[HSE06] 4H-SiC in P63mc, no. 186, Fe interstitial (Fe_i), 4H polytype, charge -1, spin 1/2, about C1 symmetry, nucleus: Si with 4 C at 1.78 to 1.90 Å, 3.8 Å from the atom with the most spin (remark: the isotropic part lacks core polarization): smallest-magnitude principal value of the ²⁹Si hyperfine tensor = -23.5 MHz, middle principal silicon-29 HFC value by magnitude = -24.0 MHz, ²⁹Si principal hyperfine coupling constant of largest magnitude = -28.5 MHz
[LAK on r2SCAN geometries] amorphous oxide with a metal composition of In:Ga:Zn = 1:3:2, Ga atom (bonded to 5 O; 2.55 Å from the defect) at interstitial H (charge -1; as a hydroxyl; nearest metals Zn at 2.4 Å, Zn at 2.5 Å, Ga at 2.5 Å, Zn at 2.8 Å and In at 3.1 Å) (remark: such values missed their lab check; a learned potential made the glass; metals trap two of the electrons, and in HSE06 such forms are almost never as stable as charge +1; includes a lasting rearrangement of the glass): ⁷¹Ga quadrupole coupling C_Q (eQV_zz/h) = 14.4 MHz
[HISS] monoclinic HfO2 in P21/c, Ag on Hf's site, net spin 0 μB at charge +1 and 1 μB at charge 0 (remark: one charge is never the lowest (negative U); the host also self-traps holes; such values missed their lab check): vertical valence-band-to-defect transition energy, initial charge +1 = 3.54 eV
[r²SCAN] P substituting for Ni at the Σ9 (221)[1-10] symmetric tilt grain boundary in CsCl-type NiAl, 4.06 solute atoms per nm² (remark: a lower structure may exist): minimum P-Ni internuclear distance = 2.24 Å, minimum P-Al internuclear distance = 2.49 Å, Bader charge of the P solute = -1.51 e, extra boundary-normal displacement of the grains compared with the clean boundary (positive = expansion) = 0.13 Å
[r2SCAN+rVV10] amorphous Ta2O5 with 4.7 OH per nm², inhibitor layer of butanethiol (bound by BuSH + OH* → C4H9S* + H2O), 1.27 nm² cell (remark: this method missed its lab check on layers' densities and losses; one patch of a glass that a learned potential made; the full layer is unfavourable at 200 °C and 100 Pa; the slab has a lower form): areal density at saturation (limit: no sites left, or further molecules bound more than 0.6 eV less strongly than the first) = 3.1 molecules per nm²
[LDA] rutile modification of TiO2, (001) epi film at 50% of full lattice-matching strain to SnO2, sp. gr. I-4, ideal rutile coordinates with a ≤ b (remark: not checked against measurements; its symmetry isn't settled): a-axis length = 4.638 Å, unit cell parameter b = 4.638 Å, c = 2.887 Å, V/f.u. = 31.06 Å3
[detailed balance with unit sticking on r2SCAN+rVV10//rev-vdW-DF2] SiBr3Cl adsorbed on Si-terminated TaSi2(10-12) (remark: the same calculation in rev-vdW-DF2 missed its lab check on binding energies): desorption rate constant at 200 °C, log10(k/s⁻¹) = 12.1, desorption rate constant at 300 °C, log10(k/s⁻¹) = 12.9, desorption rate constant at 400 °C, log10(k/s⁻¹) = 13.4
[PBE0-D3(BJ)/SMD//B3LYP-D4 with no outer waters] aqueous conversion of [Co(C3H2O4)(H2O)4] (octahedral, quartet, ligand bound by 2 carboxyl O) to [Co(C3H2O4)(H2O)3] (trigonal bipyramidal, quartet, ligand bound by 2 carboxyl O), balanced by liquid water; ligand, in any protonation state: malonate (remark: not checked against measurements): ΔG° at 25 °C = 5.1 kJ/mol
[r2SCAN+rVV10] (101) surface of α-cristobalite SiO2 with a single-silanol density of 4.9 nm⁻², B atom (in BClHO; bonded to O and Cl, and to O of the surface) of the adsorbed product of the step O-BCl2* + H2O → O-BCl(OH)* + HCl (earlier: BCl3 binds at O-H and loses Cl as HCl), adsorbate coverage of 0.61 per nm² (remark: the product may have lower forms): B–O bond length = 1.35 Å, B–Cl bond length = 1.78 Å, bond length between adsorbate B and surface O = 1.34 Å, height above the topmost non-hydrogen atom of the adsorbate-free surface = 0.8 Å
[LAK] ruthenium phosphide (Ru2P) in Pnma, no. 62, r2SCAN-optimized geometry with lattice parameters b < a < c: average Fermi velocity = 2.27 ×10⁵ m/s
[HSE06] intact Ga–O bond near the amorphous HfO2/amorphous InGa3Zn2O8 interface, 2.2 Å into the amorphous InGa3Zn2O8 from interface 1, total charge 0, reaction: Ga-O + HF → Ga-F + H-O (remark: one path at one site in one model; the bonds that change differ from those named; an end point may not be fully relaxed; the path dips below its end; the products have a lower arrangement; not checked against measurements): final-state energy on the reaction path, measured from the unreacted neutral site and isolated HF = 0.16 eV
[r²SCAN] an extra Al atom in densified amorphous SiO2, charge +2, mean over cells' lowest sites (remark: the glass is a bond-switching model): net atomic charge of Al from Bader analysis = 1.85 e, total spin moment of the cell = 1 μB
[PBEsol on r2SCAN geometries] InN in P63mc, slip by 1/3[1-100] on (0001), in the glide set, under 2% tensile biaxial strain in the plane (remark: not checked against measurements): unstable stacking energy, atoms relaxed only perpendicular to the fault plane = 1293 mJ/m², generalized stacking fault energy (GSFE) at the end of the slip path, relaxed only normal to the fault plane = 93.5 mJ/m²
[ωB97X-D3(BJ)] gaseous HfMe4⁻, doublet, anion of: tetramethylhafnium (remark: the ion is at best metastable): central atom–ligand distance d(Hf–C) = 2.298 Å, smallest angle subtended at hafnium by two bonded carbon atoms = 97 °, maximum C-Hf-C angle = 138 °
[RPBE ΔSCF on r2SCAN+rVV10 geometries] adsorbate-free Ru (0001) facet, Ti atom (in ClTi; bonded to Cl, and to 3 Ru of the surface) of the adsorbed product of the step TiCl2* → TiCl* + Cl* (earlier: TiCl4 dissociates at its bond to Cl, then the fragment gives Cl to the face), adsorbate coverage of 0.99 per nm² (remark: not checked against measurements; the product may have lower forms; less sure for a transition metal in a compound): Ti 2p3/2 chemical shift from titanium bonded to 4 Cl in the free TiCl4 molecule, vacuum-referenced by adding the adsorbate-free surface's work function = -5.57 eV
[CCSD(T)//ωB97X-D3(BJ)] gas-phase dissociative ionization e⁻ + SiHMe(OEt) → SiH(OEt)⁺ + CH3 + 2 e⁻ (remark: not checked against measurements): thermodynamic threshold energy at 0 K = 10.54 eV
[ωB97M-V//ωB97X-D3(BJ)] the gas-phase dissociative electron attachment e⁻ + MoI4 → MoI3 + I⁻ (remark: not checked against measurements): thermodynamic threshold energy at 0 K = -0.90 eV
[HSE06+rVV10 on r2SCAN+rVV10 geometries] one Li atom on ideal, vacancy-free freestanding monolayer graphene (remark: the same calculation in r2SCAN+rVV10 missed its lab check): −ΔE_ads at the most stable site, relative to the free atom = 1.32 eV, transition-state energy relative to the isolated atom, for passage through the sheet = 6.22 eV
[ωB97M-V//ωB97X-D3(BJ)] the gas-phase dissociative ionization e⁻ + SnF(OH) → Sn(OH)⁺ + F + 2 e⁻ (remark: not checked against measurements): thermodynamic threshold energy at 0 K = 12.00 eV
[GGA-PBEsol] w-GaN with 33.3% Sc on the cation sublattice, ordered as complete columns parallel to c, stress-free Ga32Sc16N48 supercell, coherent polarization reversal via the layered hexagonal structure (remark: the same calculation in r2SCAN+rVV10 missed its lab check; real films switch at far lower fields): E_c,int from the path's maximum slope, forward direction = 21.4 MV/cm, backward intrinsic coercive field (maximum-slope estimate from the switching path) = 21.4 MV/cm
[optB88-vdW//rev-vdW-DF2] the reaction TiF2* → TiF* + F* on N/Ti-terminated TiN(100) (remark: the same calculation in rev-vdW-DF2 missed its lab check): forward activation barrier from the adsorbed reactant = 1.56 eV
[r2SCAN + Boltzmann transport with a constant mean free path] Y4PdGa12 in Im-3m, r2SCAN structure (remark: this method missed its lab check; the bands' parts of the mean Hall coefficient nearly cancel, so unequal scattering could change even its sign): ordinary low-field Hall coefficient R_H at 295 K (negative for electrons) = 7.13 ×10⁻¹⁰ m³/C
[r2SCAN molecular dynamics] uncovered Pt(111) substrate, one impact of a neutral 14.3 eV Xe atom, incidence angle 45° from the surface normal, impact parameters 1.34 and 1.03 Å to two top-layer Pt atoms, slab at 0 K (remark: not checked against measurements; one trajectory, not a mean): final translational energy E_f of scattered Xe = 7.08 eV, final-to-initial energy ratio of scattered Xe = 49.5 %, θ_f (scattered Xe, from normal) = 46 °, Xe scattering angle on reflection (0 = undeflected) = 90 °
[rev-vdW-DF2] N(CH3)2/Mo3Si(110) (Si-terminated) (remark: this method missed its lab check): energy of formation from CH4(g), NH3(g) and H2(g) = 0.97 eV